* MgO (Fm-3m), Sc on Mg's site next to interstitial H, charge +1, spin 1/2, about C3v symmetry, nucleus: Mg with 1 H at 1.88 Å and 6 O at 2.04 to 2.24 Å, 1.88 Å from the atom with the most spin, mean of 3 alike: r2SCAN on HSE06 geometries (remark: this charge is never the stable one) ²⁵Mg quadrupolar coupling constant CQ 0.52 MHz, net spin within the atom's Voronoi cell -0.002 electrons